## amorphous InGaZnO4, O atom (neighbours Ga at 1.77 Å (which has 3 O), Ga at 1.88 Å (5 O), Zn at 2.00 Å (4 O); 3.02 Å from the defect) at an O vacancy (charge +1; the missing O was bonded to 2 Ga and 1 Zn; nearest metals Ga at 1.8 Å, Ga at 1.8 Å, Zn at 2.4 Å, Ga at 3.9 Å and In at 3.9 Å)
LAK on r²SCAN geometries results
remark: not checked against measurements; a learned potential made the glass; this form is never the stable one in HSE06
¹⁷O isotropic hyperfine coupling constant: -29.5 MHz
principal ¹⁷O HFCC (smallest in magnitude): -16.7 MHz
intermediate-magnitude principal component of the oxygen-17 hyperfine interaction: -17.4 MHz
principal ¹⁷O hyperfine coupling constant of largest magnitude: -54.5 MHz

## HNEtMe adsorbed on α-cristobalite SiO2(101) with 4.9 single silanols per nm², coverage 0.61 per nm², reacted: C3H10N (with H from the surface, unbound)
ωB97M-V//r²SCAN+rVV10 results
remark: the same calculation in r2SCAN+rVV10 missed its lab check; other products may be lower
ΔE_ads, reactive, from the gas phase (exothermic < 0): -0.93 eV